monoclinic AlSe$_3$Y [C2/m] by rev-vdW-DF2 -> calculated smallest direct band-gap energy E$_g$,dir 1.46 eV